DFT results

r2SCAN+rVV10 predicts that adsorbed In cluster of size n = 6 on an isolated MoS2 monolayer with a 1/16 fraction of S vacancies in its top S plane (lowest form found, unreacted with the surface) (remark: this method missed its lab check; a larger cell may hold a lower, longer shape; the flat form isn't level) has a mean adsorption energy per atom relative to free atoms (positive = exothermic) of 2.24 eV.
rev-vdW-DF2 predicts that a 6-atom Sn cluster on Si(111), with one H on each top Si atom (lowest form found, unreacted with the surface) (remark: the same calculation in r2SCAN+rVV10 missed its lab check; the program warned about an electronic state) has a mean adsorption energy per atom relative to free atoms (positive = exothermic) of 2.74 eV.
PBEsol predicts that ZnO(10-10)-supported Pt_3 (clean surface, wurtzite phase) (lowest form found, unreacted with the surface) (remark: the same calculation in r2SCAN+rVV10 missed its lab check; rests on an intact structure that is metastable against reacting with the surface; the program warned about an electronic state; the flat form isn't level) has a mean adsorption energy per atom relative to free atoms (positive = exothermic) of 4.37 eV.
HSE06+D3(BJ)//r2SCAN+rVV10 gives Mn_6 cluster on α-cristobalite SiO2(101) with 4.9 single silanols per nm² (lowest form found, unreacted with the surface) (remark: the same calculation in r2SCAN+rVV10 missed its lab check; may include a change of the surface itself; a much lower form may have been missed; rests on an intact structure that is metastable against reacting with the surface; its magnetic state differs between methods) a mean adsorption energy per atom relative to free atoms (positive = exothermic) of 1.05 eV and an energy required to break up into separate 4- and 2-atom clusters on the surface of 1.59 eV.